Simulation summary

Task: estimate the B3LYP result for tetrafluorosilane in C2/c.
Answer: computed bandgap 10.48 eV

Q: What does HSE06 give for Cd2 Mg1 O4 Sn1 in Imm2?
A: The computed bandgap is 1.08 eV.

Task: estimate the LDA result for Au2 Cu1 In4 in C2/m (at 1 GPa).
Answer: computed bandgap 0.00 eV

Task: estimate the LDA result for Nb1 Pt2 S6 in C2/m.
Answer: computed bandgap 0.00 eV

Q: What does vdW-DF-cx give for germanium(IV) sulfide in Ibam?
A: The computed bandgap is 1.68 eV.
As measured, GeS2 (amorphous) has an optical gap of 3.2 eV (298 K, approximate).

Q: What does r2SCAN give for Pb2Mg6Se4Te3S in Fmm2 (-3% biaxial strain in the (001) plane)?
A: The computed bandgap is 1.54 eV.

Q: What does PBEsol+DMFT give for Au1 Rh1 V1 Zn1 in I-4m2 (on the lattice of TaRhAuZn)?
A: The computed bandgap is 0.00 eV.

Q: What does HSE06 give for Mg3YTe4 in Cmmm (+3% biaxial strain in the (001) plane)?
A: The computed bandgap is 0.00 eV.

Task: estimate the MN15-L result for Hg2 Mg1 S3 in Cc.
Answer: computed bandgap 1.28 eV

Task: estimate the HSE06 result for LiAl2 in Fm-3m.
Answer: computed bandgap 0.00 eV

Q: What does r2SCAN give for Au2 Mn1 Sc1 in P4/mmm (on the lattice of ScMnPt2)?
A: The computed bandgap is 0.00 eV.

Task: estimate the PBEsol result for Co2 Mo3 Ni1 Si3 in P3m1.
Answer: computed bandgap 0.00 eV

Q: What does GW (G₀W₀@PBEsol) give for PSnF7 in P-1?
A: The computed bandgap is 7.76 eV.

Q: What does PBEsol give for mawsonite (Cu6Fe2SnS8) (+1.5% biaxial strain in the (001) plane) (remark: not the ground state)?
A: The computed bandgap is 0.00 eV.

Q: What does DD-RSH-CAM give for F6 Hg1 Pt1 in R-3 (-0.8% uniaxial strain along [0001])?
A: The computed bandgap is 6.12 eV.

Task: estimate the HSE06 result for Cd3Hg2ZnTe6 in Cm (+3% biaxial strain in the (001) plane).
Answer: computed bandgap 0.71 eV

Q: What does HSE06 give for LaCr4Se8 in R-3m (spins alternating (10-10) planes)?
A: The computed bandgap is 0.00 eV.

Task: estimate the r2SCAN result for Cd1 O6 Sn1 Zn3 in R3m.
Answer: computed bandgap 0.26 eV

Task: estimate the PBEsol result for Co2 Fe5 Mn1 in Pmmm (on the lattice of MnFe5Pd2).
Answer: computed bandgap 0.00 eV

Q: What does BEEF-vdW give for C4 Hf1 Nb1 Ta1 Ti1 in P-1 (-0.8% biaxial strain in the (100) plane)?
A: The computed bandgap is 0.00 eV.

Task: estimate the HSE06 result for As2 K2 Sn1 in Ibam (+1.6% uniaxial strain along [010]).
Answer: computed bandgap 1.63 eV

Q: What does HSE06 give for B1 N4 Sc3 in Imm2?
A: The computed bandgap is 2.87 eV.

Task: estimate the M11 result for Al2 N4 Sc1 Y1 in I-4m2.
Answer: computed bandgap 7.15 eV

Q: What does mBEEF give for NbPt in P2/m (+1.12% shear strain between [001] and [010])?
A: The computed bandgap is 0.00 eV.
In the lab, unstrained NbPt (phase not stated) shows a band gap of 0 eV (a metal, no gap).

Q: What does LDA give for LaSi2 in I41/amd (on the lattice of YSi2)?
A: The computed bandgap is 0.00 eV.
Measurements on unstrained LaSi2 (tetragonal, I41/amd) find a band gap of 0 eV (a metal, no gap).

Q: What does PBEsol give for Ca1 Sc1 Tl6 in P4/mmm?
A: The computed bandgap is 0.00 eV.

Q: What does HSE06 give for Pd5Cu3 in P4/mmm (+1.5% shear strain between [100] and [001])?
A: The computed bandgap is 0.00 eV.

Q: What does HSE06+D3 give for Au2 Ba1 F12 in P-4m2?
A: The computed bandgap is 4.12 eV.

Q: What does HSE06+D3(BJ) give for C2H9N4O4P in Cc?
A: The computed bandgap is 6.42 eV.

Task: estimate the PBEsol result for Zr4Ni7Ge6 in Im-3m.
Answer: computed bandgap 0.00 eV

Q: What does HSE06 give for As1 P1 Sb2 Ta4 in P-3m1 (on the lattice of Hf4Sb2AsP)?
A: The computed bandgap is 0.00 eV.

Task: estimate the HSE06+D3(BJ) result for Cl5 H1 Si2 in P2_1/c (at 1.5 GPa).
Answer: computed bandgap 5.89 eV